DFT results

We ran r2SCAN on YZrSn [P4/nmm] (metal: Cs) and found that its reductive stability limit versus cesium metal is 0.00 V and its Cs capacity of the first reduction step is 0 mAh/g.